1. monoclinic Ga2O3, gallium-site beryllium (Be_{Ga}), tetrahedral Ga site, charge +1: HSE06 radial distance R of the 2 nearest O atoms from Be 1.58 angstrom, radial force constant kr between Be and each of its 2 nearest O neighbours 9.0 eV/Å², interatomic distance r(Be–O) to the 3rd closest O atom 1.66 angstrom, Be–O stretching force constant for the 3rd nearest O atom 5.8 eV/Å², d(Be–O) for the 4th nearest O atom 1.67 angstrom, Be–O stretching force constant for the 4th nearest O atom 4.8 eV/Å²